Within r2SCAN meta-GGA, an O vacancy with extra F near the In-terminated InP(001)/Al<sub>2</sub>O<sub>3</sub> interface (0.1 Å into the amorphous Al2O3 from interface 1, the upper cation-terminated (001) face of InP against Al2O3) (remark: one site in one model; one charge is only metastable; includes a wider rearrangement of the stack; the same calculation in HSE06 missed its lab check) is found to have a thermodynamic charge-state transition energy (+1/0) from the valence band top of InP of 1.44 eV and a thermodynamic charge-state transition energy (0/-1) from the valence band top of InP of 1.49 eV.